At the r2SCAN-D4//ωB97X-D3(BJ) level, the gas-phase dissociation InMe2(Me-amd) → InMe2 + Me-amd (Me-amd: N,N'-dimethylacetamidinato) (remark: not checked against measurements) shows a bond strength (BDE, 0 K) of 3.39 eV. At the r2SCAN-D4//ωB97X-D3(BJ) level, the gas-phase dissociation AlMe2(CH2Ph) → AlMe2 + CH2Ph (remark: not checked against measurements) shows a bond strength (BDE, 0 K) of 2.76 eV.